| Compound | Case | Method | Remark | σ_ion (total, electron impact, 10 eV) [Å²] | σ_ion (total, electron impact, 12 eV) [Å²] | σ_ion (total, electron impact, 15 eV) [Å²] | σ_ion (total, electron impact, 20 eV) [Å²] | σ_ion (total, electron impact, 30 eV) [Å²] | σ_ion (total, electron impact, 50 eV) [Å²] |
|---|---|---|---|---|---|---|---|---|---|
| gaseous benzotriazole | - | binary-encounter-Bethe (BEB) theory on Hartree-Fock orbitals with an ωB97M-V threshold | not checked against measurements | 0.290 | 0.956 | 2.37 | 5.33 | 10.2 | 14.8 |
| gaseous TeF2 | name: tellurium difluoride | binary-encounter-Bethe (BEB) theory on Hartree-Fock orbitals with an ωB97M-V threshold | not checked against measurements | 0.132 | 0.539 | 1.06 | 2.00 | 3.79 | 5.39 |
| gaseous Ta(NEt)F3 | name: (ethylimido)trifluorotantalum | binary-encounter-Bethe (BEB) theory on Hartree-Fock orbitals with an ωB97M-V threshold | not checked against measurements; Hartree-Fock's electronic state may differ from DFT's | 0.0206 | 0.485 | 1.22 | 3.29 | 7.51 | 11.6 |
| gaseous NiCp(OH) | name: (cyclopentadienyl)(hydroxo)nickel | binary-encounter-Bethe (BEB) theory on Hartree-Fock orbitals with an ωB97M-V threshold | not checked against measurements; its ionization threshold is unsure; Hartree-Fock's electronic state may differ from DFT's | 0.279 | 0.906 | 2.07 | 4.75 | 9.03 | 13.0 |
| gaseous CHFBrI | name: bromofluoroiodomethane | binary-encounter-Bethe (BEB) theory on Hartree-Fock orbitals with an ωB97M-V threshold | not checked against measurements | 0.0309 | 0.718 | 2.49 | 5.12 | 8.52 | 11.1 |
| gaseous CI | name: iodomethylidyne radical | binary-encounter-Bethe (BEB) theory on Hartree-Fock orbitals with an ωB97M-V threshold | not checked against measurements | 0.147 | 0.571 | 1.85 | 3.59 | 5.62 | 6.89 |
| gaseous FeBr2(CO)2 | name: dibromodicarbonyliron | binary-encounter-Bethe (BEB) theory on Hartree-Fock orbitals with an ωB97M-V threshold | not checked against measurements; Hartree-Fock's electronic state may differ from DFT's | 0.0729 | 0.852 | 3.11 | 6.18 | 10.8 | 14.6 |
| gaseous SiF2(NH2) | name: amidodifluorosilicon | binary-encounter-Bethe (BEB) theory on Hartree-Fock orbitals with an ωB97M-V threshold | not checked against measurements | 0.111 | 0.294 | 0.695 | 1.54 | 3.61 | 5.69 |
| gaseous Ni(EtCp)F | name: (ethylcyclopentadienyl)fluoronickel | binary-encounter-Bethe (BEB) theory on Hartree-Fock orbitals with an ωB97M-V threshold | not checked against measurements; its ionization threshold is unsure; Hartree-Fock's electronic state may differ from DFT's | 0.261 | 0.875 | 1.96 | 5.31 | 10.8 | 16.1 |
| gaseous Sn(OtBu)2 | name: bis(tert-butoxo)tin | binary-encounter-Bethe (BEB) theory on Hartree-Fock orbitals with an ωB97M-V threshold | not checked against measurements | 0.219 | 0.773 | 2.86 | 8.79 | 17.8 | 25.6 |
| gaseous ZrPhCl3 | name: trichloro(phenyl)zirconium | binary-encounter-Bethe (BEB) theory on Hartree-Fock orbitals with an ωB97M-V threshold | not checked against measurements; Hartree-Fock's electronic state may differ from DFT's | 0.182 | 0.891 | 3.21 | 8.88 | 16.7 | 23.2 |
| gaseous InClI2 | name: chlorodiiodoindium | binary-encounter-Bethe (BEB) theory on Hartree-Fock orbitals with an ωB97M-V threshold | not checked against measurements | 0.0286 | 1.08 | 3.98 | 8.27 | 13.0 | 16.1 |
| gaseous AlFBr | name: bromofluoroaluminium | binary-encounter-Bethe (BEB) theory on Hartree-Fock orbitals with an ωB97M-V threshold | not checked against measurements | 0.156 | 0.462 | 1.57 | 3.37 | 5.67 | 7.30 |
| gaseous Se(NH2)(OiPr) | name: amido(isopropoxo)selenium | binary-encounter-Bethe (BEB) theory on Hartree-Fock orbitals with an ωB97M-V threshold | not checked against measurements | 0.333 | 0.844 | 2.16 | 5.37 | 10.3 | 14.5 |
| gaseous RhO(OH) | name: hydroxooxorhodium | binary-encounter-Bethe (BEB) theory on Hartree-Fock orbitals with an ωB97M-V threshold | not checked against measurements; Hartree-Fock's electronic state may differ from DFT's | 0.0208 | 0.135 | 0.752 | 2.24 | 4.61 | 6.83 |
| gaseous PbH2 | name: lead dihydride | binary-encounter-Bethe (BEB) theory on Hartree-Fock orbitals with an ωB97M-V threshold | not checked against measurements; too low, as an outer core shell is left out | 0.300 | 1.13 | 2.35 | 3.81 | 5.33 | 5.86 |